Computed values

CsCrMo2O8 (P-3m1) by PBE+U → lattice constant a 5.744 Å, lattice constant c 8.317 Å
monoclinic VAsO4F (C2/c, #15) by PBE+U → lattice constant a 7.515 Å, lattice constant b 7.544 Å, lattice constant c 7.445 Å, β of the conventional cell 118.4 °